Simulation summary

| compound | system | method | remark | lower limit of log10 of the uptake rate on Ru(0001) over that on InGaZnO4 (150 °C) | upper limit of log10 of the uptake rate on Ru(0001) over that on InGaZnO4 (150 °C) |
|---|---|---|---|---|---|
| pristine Ru(0001) compared to a-InGaZnO₄ with a surface OH density of 6.9 per nm² | initial uptake of bis(ethylcyclopentadienyl)ruthenium with no inhibitor, p_precursor = 10 Pa | transition-state theory on r2SCAN+rVV10 (no better than guessing on published processes) | this method missed its lab check on sticking probabilities; first steps on ideal surfaces, not a film's selectivity; one patch of a glass that a learned potential made; the limits are for a further step that takes 1 s or no time; the slab has a lower form; this approach missed its lab check on selectivity; uptake on Ru(0001) may be too high | 0.0 | 18.8 |